Computed values

| Crystal | Space group | Method | Result |
|---|---|---|---|
| GaTi8N4 | I4/m | r²SCAN | imaginary part of the interband dielectric function at 3 eV 14; imaginary part of the interband dielectric function at 5 eV 8.8 |
| Ni2GaGe | P2_1 | r²SCAN | imaginary part of the interband dielectric function at 0.5 eV 46; imaginary part of the interband dielectric function at 0.75 eV 18; imaginary part of the interband dielectric function at 1 eV 18; imaginary part of the interband dielectric function at 1.25 eV 36; imaginary part of the interband dielectric function at 1.5 eV 38; imaginary part of the interband dielectric function at 2 eV 24 |
| Mn2Pt2O7 | Fd-3m | r²SCAN+U | imaginary part of the interband dielectric function at 0.5 eV 15; imaginary part of the interband dielectric function at 0.75 eV 18; imaginary part of the interband dielectric function at 1 eV 9.3; imaginary part of the interband dielectric function at 1.25 eV 6.4; imaginary part of the interband dielectric function at 1.5 eV 4.0; imaginary part of the interband dielectric function at 2 eV 3.6 |
| SrAuZn2Sn | Imm2 | r²SCAN | imaginary part of the interband dielectric function at 3 eV 9.1; imaginary part of the interband dielectric function at 5 eV 5.5 |
| Ba2IrPd3Sn4 | P-4m2 | r²SCAN | imaginary part of the interband dielectric function at 3 eV 5.8; imaginary part of the interband dielectric function at 5 eV 6.9 |
| HI2 | C2/m | r²SCAN+rVV10 | imaginary part of the interband dielectric function at 3 eV 4.7; imaginary part of the interband dielectric function at 5 eV 0.14 |
| Ti2PbC MAX phase | - | r²SCAN | imaginary part of the interband dielectric function at 3 eV 17; imaginary part of the interband dielectric function at 5 eV 13 |
| IrIBr6 | C2/m | r²SCAN+rVV10 | imaginary part of the interband dielectric function at 0.5 eV 7.1; imaginary part of the interband dielectric function at 0.75 eV 4.3; imaginary part of the interband dielectric function at 1 eV 3.4; imaginary part of the interband dielectric function at 1.25 eV 4.4; imaginary part of the interband dielectric function at 1.5 eV 2.4; imaginary part of the interband dielectric function at 2 eV 4.6 |
| CaCuIn | P-62m | r²SCAN | imaginary part of the interband dielectric function at 0.5 eV 57; imaginary part of the interband dielectric function at 0.75 eV 51; imaginary part of the interband dielectric function at 1 eV 29; imaginary part of the interband dielectric function at 1.25 eV 19; imaginary part of the interband dielectric function at 1.5 eV 17; imaginary part of the interband dielectric function at 2 eV 15 |
| YRuSn3 | I4mm | r²SCAN | imaginary part of the interband dielectric function at 3 eV 14; imaginary part of the interband dielectric function at 5 eV 10 |
| CaNiAl9 | P63/mmc | r²SCAN | imaginary part of the interband dielectric function at 0.5 eV 75; imaginary part of the interband dielectric function at 0.75 eV 74; imaginary part of the interband dielectric function at 1 eV 57; imaginary part of the interband dielectric function at 1.25 eV 61; imaginary part of the interband dielectric function at 1.5 eV 49; imaginary part of the interband dielectric function at 2 eV 37 |
| PbZr2O2 | I4/mmm | r²SCAN | imaginary part of the interband dielectric function at 0.5 eV 17; imaginary part of the interband dielectric function at 0.75 eV 20; imaginary part of the interband dielectric function at 1 eV 14; imaginary part of the interband dielectric function at 1.25 eV 13; imaginary part of the interband dielectric function at 1.5 eV 11; imaginary part of the interband dielectric function at 2 eV 7.9 |
| BaCoSi2 | Pmmn | r²SCAN | imaginary part of the interband dielectric function at 0.5 eV 23; imaginary part of the interband dielectric function at 0.75 eV 31; imaginary part of the interband dielectric function at 1 eV 23; imaginary part of the interband dielectric function at 1.25 eV 17; imaginary part of the interband dielectric function at 1.5 eV 16; imaginary part of the interband dielectric function at 2 eV 12 |
| Sc4BiSb2Se | P2/m | r²SCAN | imaginary part of the interband dielectric function at 3 eV 12; imaginary part of the interband dielectric function at 5 eV 7.1 |
| YPd2Si2 | I4/mmm | r²SCAN | imaginary part of the interband dielectric function at 0.5 eV 35; imaginary part of the interband dielectric function at 0.75 eV 35; imaginary part of the interband dielectric function at 1 eV 30; imaginary part of the interband dielectric function at 1.25 eV 20; imaginary part of the interband dielectric function at 1.5 eV 14; imaginary part of the interband dielectric function at 2 eV 11 |
| Nb2FeB2 | Immm | r²SCAN | imaginary part of the interband dielectric function at 3 eV 17; imaginary part of the interband dielectric function at 5 eV 12 |
| Mg2Ni | I4/mmm | r²SCAN | imaginary part of the interband dielectric function at 3 eV 16; imaginary part of the interband dielectric function at 5 eV 3.3 |
| PdAu3In | Cmcm | r²SCAN | imaginary part of the interband dielectric function at 0.5 eV 40; imaginary part of the interband dielectric function at 0.75 eV 24; imaginary part of the interband dielectric function at 1 eV 24; imaginary part of the interband dielectric function at 1.25 eV 24; imaginary part of the interband dielectric function at 1.5 eV 16; imaginary part of the interband dielectric function at 2 eV 8.8 |
| Zr3Ir2AuZn3 | P-62m | r²SCAN | imaginary part of the interband dielectric function at 3 eV 14; imaginary part of the interband dielectric function at 5 eV 11 |
| ScMgRh2 | P4/mmm | r²SCAN | imaginary part of the interband dielectric function at 0.5 eV 24; imaginary part of the interband dielectric function at 0.75 eV 53; imaginary part of the interband dielectric function at 1 eV 25; imaginary part of the interband dielectric function at 1.25 eV 15; imaginary part of the interband dielectric function at 1.5 eV 17; imaginary part of the interband dielectric function at 2 eV 17 |
| Mn4AuAlC2 | P-6m2 | r²SCAN | imaginary part of the interband dielectric function at 3 eV 14; imaginary part of the interband dielectric function at 5 eV 11 |
| Ag2CuSiSe4 | I-4 | r²SCAN | imaginary part of the interband dielectric function at 0.5 eV 20; imaginary part of the interband dielectric function at 0.75 eV 9.0; imaginary part of the interband dielectric function at 1 eV 5.9; imaginary part of the interband dielectric function at 1.25 eV 2.1; imaginary part of the interband dielectric function at 1.5 eV 1.1; imaginary part of the interband dielectric function at 2 eV 0.69 |
| HfFe2P2 | I4/mmm | r²SCAN | imaginary part of the interband dielectric function at 3 eV 12; imaginary part of the interband dielectric function at 5 eV 11 |
| PdZn2Al | P6_3/mmc | r²SCAN | imaginary part of the interband dielectric function at 3 eV 18; imaginary part of the interband dielectric function at 5 eV 5.2 |
| Y2MgSnC | P4/mmm | r²SCAN | imaginary part of the interband dielectric function at 3 eV 14; imaginary part of the interband dielectric function at 5 eV 7.0 |
| NiAgBi2 | P-3m1 | r²SCAN | imaginary part of the interband dielectric function at 3 eV 15; imaginary part of the interband dielectric function at 5 eV 5.3 |
| LaYPd5Ge2 | P4/mmm | r²SCAN | imaginary part of the interband dielectric function at 0.5 eV 42; imaginary part of the interband dielectric function at 0.75 eV 46; imaginary part of the interband dielectric function at 1 eV 25; imaginary part of the interband dielectric function at 1.25 eV 26; imaginary part of the interband dielectric function at 1.5 eV 27; imaginary part of the interband dielectric function at 2 eV 25 |
| Ti8C3P2N3 | P-3m1 | r²SCAN | imaginary part of the interband dielectric function at 3 eV 11; imaginary part of the interband dielectric function at 5 eV 9.7 |
| Li7Pb2 | P-3m1 | r²SCAN | imaginary part of the interband dielectric function at 3 eV 15; imaginary part of the interband dielectric function at 5 eV 4.6 |
| Ca4AuAl | P2_1/m | r²SCAN | imaginary part of the interband dielectric function at 0.5 eV 77; imaginary part of the interband dielectric function at 0.75 eV 46; imaginary part of the interband dielectric function at 1 eV 29; imaginary part of the interband dielectric function at 1.25 eV 22; imaginary part of the interband dielectric function at 1.5 eV 19; imaginary part of the interband dielectric function at 2 eV 11 |
| Rh7Al | Fm-3m | r²SCAN | imaginary part of the interband dielectric function at 3 eV 12; imaginary part of the interband dielectric function at 5 eV 5.2 |
| MgRu4Sn6 | I-42m | r²SCAN | imaginary part of the interband dielectric function at 3 eV 19; imaginary part of the interband dielectric function at 5 eV 12 |